Calculated properties

CaO$_2$S (Aea2) was studied in DFT-PBEsol (remark: doubtful: the cell and its end members may not have kept one structure), where its energy of mixing from CaO3 and CaS3 in the Aea2 structure equals -551.4 meV/atom.